r2SCAN meta-GGA gives TiCoSi in P-62m, No. 189 a volume of 12.8 Å³ per atom.
r2SCAN meta-GGA gives NbPt₁₂Zn₃ in P4/mmm, No. 123 a volume of 15.0 Å³ per atom.
r2SCAN meta-GGA gives Rh₂PtCu in I-4m2, No. 119 a volume of 13.6 Å³ per atom.
r2SCAN meta-GGA gives Pd₂AgSn₂ in P-3m1, No. 164 a volume of 19.7 Å³ per atom.